Simulation summary

Task: estimate the HSE06-D3(BJ) on r2SCAN+rVV10 geometries result for an antiparallel bilayer of H-WTe2 on H-MoTe2 midway between AbA BaB and AbA CbC stacking (sites lettered from the bottom, anions in capitals, strained to a common lattice) (remark: not checked against measurements; sensitive to the layer spacing, which this method didn't relax).
Answer: total energy referenced to the AbA BaB-stacked structure 71.19 meV per unit cell